DFT results

At the PET-OMat-S (machine-learned potential) level, NiAs-type PtSn (No. 194) (+2% [11-20] uniaxial strain) shows a strain energy of 2.015 meV atom⁻¹ and a σ (uniaxial, tension positive) of 1.531 GPa. According to PET-OMAD-S (machine-learned potential), tetragonal CaSn3Se2S2 (No. 123) (ε_biax = -2% in the (001) plane) has a strain energy of 9.523 meV atom⁻¹ and an average in-plane stress (tensile positive) of -3.283 GPa. According to PET-OMAD-S (machine-learned potential), tetragonal Zr2GeSiO8 (No. 82) (-2% [100] uniaxial strain) has a strain energy of 3.482 meV atom⁻¹ and a σ (uniaxial, tension positive) of -5.558 GPa. According to PBE+D3(BJ), zinc-blende cadmium(II) telluride ([110]–[001] shear strain: +1.5%) has a strain energy of 0.450 meV atom⁻¹ and a stress in shear of 0.281 GPa. According to DFT (LDA), trigonal Zn8S7Se (No. 156) (+3% [0001] uniaxial strain) has a strain energy of 6.222 meV atom⁻¹ and a σ (uniaxial, tension positive) of 3.892 GPa. According to DFT-PBEsol, monoclinic potassium hexachlorostannate(IV) (ε_biax = +2.4% in the (010) plane) has a strain energy of 1.304 meV atom⁻¹ and an average in-plane stress (tensile positive) of 0.360 GPa. At the DFT-PBEsol level, orthorhombic Ga2AlSb3 (No. 44) (-1% [100] uniaxial strain) shows a strain energy of 0.776 meV atom⁻¹ and a σ (uniaxial, tension positive) of -0.828 GPa. According to DFT-PBE, orthorhombic TiWO4 (No. 65) ((001) in-plane biaxial strain of +2.4%, no out-of-plane cell relaxation) (remark: doubtful) has a strain energy of 20.08 meV atom⁻¹. According to MACE-MPA-0 (machine-learned potential), cubic TiMoCo4 (No. 216) (+1.5% [111] uniaxial strain, lateral dimensions fixed) has a strain energy of 2.101 meV atom⁻¹ and a σ (uniaxial, tension positive) of 3.511 GPa. According to DFT (LDA), trigonal ZrSe2 (zirconium(IV) selenide) (No. 164) (-1% [1-100] uniaxial strain) has a strain energy of 0.848 meV atom⁻¹ and a σ (uniaxial, tension positive) of -1.154 GPa. At the PET-OMat-S (machine-learned potential) level, monoclinic Cs2ClBr (No. 12) (ε_biax = -0.8% in the (001) plane) shows a strain energy of 0.389 meV atom⁻¹ and an average in-plane stress (tensile positive) of -0.166 GPa. At the DFT-r2SCAN level, rhombohedral CoPdSi4 (No. 166) (-3% [0001] uniaxial strain) shows a strain energy of 4.995 meV atom⁻¹ and a σ (uniaxial, tension positive) of -3.608 GPa. According to DFT-PBE, trigonal tellurium (No. 152) (ε_biax = +1% in the (0001) plane) has a strain energy of 0.429 meV atom⁻¹ and an average in-plane stress (tensile positive) of 0.222 GPa. At the DFT-PBEsol level, α-quartz-type gallium orthoarsenate (ε_biax = +1.6% in the (10-10) plane) shows a strain energy of 1.260 meV atom⁻¹ and an average in-plane stress (tensile positive) of 1.150 GPa. According to PET-MAD-S 1.6+D3(BJ) (machine-learned potential), orthorhombic Zr2HfTiO8 (No. 71) ((001) in-plane biaxial strain of +1.6%, no out-of-plane cell relaxation) has a strain energy of 11.59 meV atom⁻¹ and an average in-plane stress (tensile positive) of 9.261 GPa. According to DFT-PBEsol, monoclinic Ga2NP (No. 6) (ε_biax = -2% in the (100) plane) has a strain energy of 8.987 meV atom⁻¹ and an average in-plane stress (tensile positive) of -4.758 GPa. According to DFT (LDA), trigonal Al4TeSe2S (No. 156) (ε_biax = +0.75% in the (0001) plane) has a strain energy of 1.015 meV atom⁻¹ and an average in-plane stress (tensile positive) of 0.850 GPa. At the SevenNet-l3i5 (machine-learned potential) level, MoCo2Al (Fm-3m) (+1.5% uniaxial strain along [001]) shows a strain energy of -0.563 meV atom⁻¹ and a σ (uniaxial, tension positive) of -0.990 GPa. At the DFT-PBEsol level, GePb5C5Sn (Cm) (+3% biaxial strain in the (001) plane, other dimensions held) shows a strain energy of 20.64 meV atom⁻¹ and an average in-plane stress (tensile positive) of 5.314 GPa. According to MACE-MPA-0 (machine-learned potential), monoclinic TiPt2CoSi4 (No. 6) (-0.75% [010] uniaxial strain) has a strain energy of 0.193 meV atom⁻¹ and a σ (uniaxial, tension positive) of -0.578 GPa. According to PET-OMat-S (machine-learned potential), a two-dimensional crystal of TaS2 (tantalum(IV) sulfide) (+2% in-plane biaxial strain) has a strain energy of 11.31 meV atom⁻¹ and a mean in-plane 2D stress (positive = tensile) of 2.758 N/m. At the DFT-PBEsol level, tetragonal BaBiO2Br (No. 107) (+2% [110] uniaxial strain) shows a strain energy of 2.638 meV atom⁻¹ and a σ (uniaxial, tension positive) of 2.000 GPa. According to vdW-DF-cx, chalcopyrite magnesium silicon nitride (+0.8% [001] uniaxial strain) (remark: doubtful: it includes the strain energy of another functional's geometry) has a strain energy of 0.650 meV atom⁻¹. At the DFT-PBEsol level, monoclinic HfWTi2O8 (No. 6) (ε_biax = +1% in the (001) plane) shows a strain energy of 1.770 meV atom⁻¹ and an average in-plane stress (tensile positive) of 2.794 GPa. At the PET-OMAD-S (machine-learned potential) level, orthorhombic GeTiCSn (No. 25) (ε_biax = -1% in the (001) plane) shows a strain energy of 0.630 meV atom⁻¹ and an average in-plane stress (tensile positive) of -0.535 GPa. According to MEAM (force field), wurtzite AlN (P63mc) (-2.4% uniaxial strain along [11-20]) has a strain energy of 3.945 meV atom⁻¹ and a σ (uniaxial, tension positive) of -5.280 GPa. According to MACE-MPA-0 (machine-learned potential), tetragonal Ba2LiScO4 (No. 123) (ε_biax = +0.5% in the (001) plane) has a strain energy of 0.466 meV atom⁻¹ and an average in-plane stress (tensile positive) of 0.836 GPa. According to MACE-MPA-0 (machine-learned potential), cubic La4Rh3 (No. 220) (ε_biax = +0.5% in the (110) plane) has a strain energy of 0.303 meV atom⁻¹ and an average in-plane stress (tensile positive) of 0.368 GPa. According to DFT-PBEsol, tetragonal KLaSn2O6 (No. 123) ((100) in-plane biaxial strain of +1.6%, no out-of-plane cell relaxation) has a strain energy of 7.328 meV atom⁻¹ and an average in-plane stress (tensile positive) of 5.626 GPa. At the MEAM (force field) level, CsCl-type cobalt monoaluminide (+2.25% [001] uniaxial strain, lateral dimensions fixed) shows a strain energy of 4.574 meV atom⁻¹ and a σ (uniaxial, tension positive) of 5.356 GPa. At the DFT-PBEsol level, tetragonal Pt3Ni3Sn2 (No. 115) (-0.8% [110] uniaxial strain) shows a strain energy of 0.741 meV atom⁻¹ and a σ (uniaxial, tension positive) of -1.853 GPa. According to PET-OMat-S (machine-learned potential), orthorhombic TaTiSi2 (No. 65) ((001) in-plane biaxial strain of -3%, no out-of-plane cell relaxation) has a strain energy of 28.42 meV atom⁻¹ and an average in-plane stress (tensile positive) of -10.52 GPa.